DFT results

[ωB97M-V//r2SCAN+rVV10] Mo(NMe2)4 adsorbed on amorphous Si3N4 with 4.3 NH2 and 4.3 NH per nm², adsorbed without dissociation, 0.86/nm² (remark: not checked against measurements; partly dissociated, with a bond stretched by over 18%; one small patch, and a learned potential made the glass; the surface is metastable, as it has a lower form; a bond of the surface opens): adsorption energy (negative if bound) = -1.36 eV
[RPBE//rev-vdW-DF2] adsorbed CH₃ on the Al-terminated γ-TiAl(110) surface (remark: the same calculation in rev-vdW-DF2 missed its lab check): adsorption energy E_ads (negative = bound) = -1.57 eV, E_form using CH₄ gas and H₂ gas as references = 0.80 eV
[rev-vdW-DF2] AlH(N(CH₃)₂)2/Al₃Sc(111) (Al/Sc-terminated) (remark: this method missed its lab check): adsorption energy E_ads (negative = bound) = -2.11 eV, formation energy taking Al(s), CH₄(g), NH₃(g) and H₂(g) as the reference states = 1.54 eV
[RPA@PBEsol//r2SCAN+rVV10] AlCl3 adsorbed on Si(111), with one CH3 on each top Si atom, coverage 0.87 per nm², intact (remark: not checked against measurements; counts from the monomer, though the vapour can be largely dimers): adsorption energy (negative if bound) = -0.39 eV
[r2SCAN+rVV10//rev-vdW-DF2] Al(CH3CH(CH2)CH3)2(acac) adsorbed on Al-terminated θ-CuAl2(001), acac: acetylacetonate (remark: the same calculation in rev-vdW-DF2 missed its lab check): adsorption energy E_ads (negative = bound) = -2.04 eV, formation energy taking Al(s), CH₄(g), H₂O(g) and H₂(g) as the reference states = 7.73 eV
[rev-vdW-DF2//r2SCAN+rVV10] BiPh3 adsorbed on hydroxylated α-Al2O3(0001), with 15.3 bridging OH per nm², adsorbed without dissociation, 0.73/nm² (remark: not checked against measurements): adsorption energy (negative if bound) = -0.98 eV
[RPBE-D3//r2SCAN+rVV10] thiophene adsorbed on hydroxylated anatase TiO2(001), with 4.7 terminal OH per nm², adsorbed without dissociation, 0.78/nm² (remark: not checked against measurements; the real surface's reconstruction is left out): adsorption energy (negative if bound) = -0.58 eV
[CCSD(T)-corrected RPA+rSE//r2SCAN+rVV10] HF/α-cristobalite SiO₂(101) with 4.9 F nm⁻², adsorbed without dissociation, 0.61/nm² (remark: not checked against measurements): adsorption energy (negative if bound) = -0.18 eV